First-principles data

DFT (r2SCAN) gives a (101̄1) slab of Mn₂CoN₃ (P3̄m1) a surface energy of 1.28 J/m². DFT (r2SCAN) gives a (100) slab of Al₄Ga₂Ru₉Fe₂Ta (P1̄) a surface energy of 2.79 J/m². DFT (r2SCAN) gives a (100) slab of Au₂MgO₄ (I4₁) a surface energy of 1.14 J/m². DFT (r2SCAN) gives the (011) surface of Sr2MnWO6 (P21/c) a surface energy of 1.10 J/m². DFT (r2SCAN) gives the (114) surface of BeZnSn2As4 (I-4) a surface energy of 0.83 J/m². r²SCAN+rVV10 predicts that a (001) slab of Tc₂WH (Immm) has a surface energy of 3.11 J/m². DFT (r2SCAN) predicts that a (31̄2̄1) slab of beryllium orthovanadate (R3) has a surface energy of 0.85 J/m². r²SCAN+rVV10 predicts that a (101) slab of Hg₃Te₂I₂ (C2) has a surface energy of 0.19 J/m². DFT (r2SCAN) gives a (202̄3) slab of Ca₆CBi₂ (P3̄m1) a surface energy of 0.57 J/m². DFT (r2SCAN) predicts that the (20-3) surface of Cu5Al9TiS20 (C2/m) has a surface energy of 0.64 J/m². r²SCAN+D4 predicts that a (011̄8) slab of zirconium (R3̄m) has a surface energy of 1.77 J/m². Experimentally, Zr (α (hcp), P63/mmc) has a mean surface energy of 1.9 J/m². DFT (r2SCAN) gives the (011) surface of K5O (Pmmn) (remark: perhaps lowered by a distortion) a surface energy of 0.12 J/m². DFT (r2SCAN) gives a (101) slab of In₂PtRuMg₂ (P4₂/nnm) a surface energy of 1.24 J/m². r²SCAN+rVV10 predicts that the (13-1) surface of Pd2Pt (C2/m) has a surface energy of 1.99 J/m². DFT (r2SCAN) predicts that a (302) slab of Lu₂CaO₄ (Pnma) has a surface energy of 1.28 J/m². r²SCAN+rVV10 gives the (11-20) surface of Si2AsP (R3m) a surface energy of 1.42 J/m². DFT (r2SCAN) gives a (100) slab of UPbK₂O₆ (Fm3̄m) (remark: may be polar) a surface energy of 1.04 J/m². DFT (r2SCAN) predicts that a (110) slab of Ti₇ScO₁₂ (Pca2₁) has a surface energy of 1.10 J/m². DFT (r2SCAN) predicts that a (103) slab of Ga₂HgSiSb₄ (I4̄2m) has a surface energy of 0.53 J/m². DFT (r2SCAN) predicts that the (10-12) surface of Si11As4 (P-3m1) has a surface energy of 1.18 J/m². r²SCAN+rVV10 gives a (100) slab of Bi₂AgLiO₄ (Iba2) a surface energy of 0.68 J/m². DFT (r2SCAN) gives a (310) slab of PtMnO₄ (I4₁md) (remark: may be polar) a surface energy of 1.56 J/m². r²SCAN+rVV10 gives a (0001) slab of Bi₂InRh₃ (P6̄m2) a surface energy of 1.17 J/m². DFT (r2SCAN) gives a (0001) slab of Be₁₅Pd₂Li (P3m1) a surface energy of 2.11 J/m². DFT (r2SCAN) gives a (112) slab of rippite (NbKSi₂O₇) (remark: may be polar) a surface energy of 1.26 J/m². r²SCAN+rVV10 predicts that a (401̄) slab of Po₂Te₃ (C2/m) (remark: perhaps lowered by a distortion) has a surface energy of 0.31 J/m². DFT (r2SCAN) predicts that a (210) slab of BeNiSi (Pnma) (spin polarization neglected) has a surface energy of 0.89 J/m². DFT (r2SCAN) gives a (100) slab of NbSrO₃ (Imma) a surface energy of 1.55 J/m². DFT (r2SCAN) gives a (112) slab of Ni₂Sm₃B₂N₃ (I4/mmm) (spin polarization neglected) a surface energy of 1.31 J/m². DFT (r2SCAN) gives a (103) slab of Rh₂SrSb₂ (P4/nmm) a surface energy of 0.82 J/m². DFT (r2SCAN) gives the (010) surface of GeSiB7As7 (Pmm2) a surface energy of 1.42 J/m². DFT (r2SCAN) gives a (201) slab of SnHgAgSr₄Sb (P4/mmm) a surface energy of 0.58 J/m².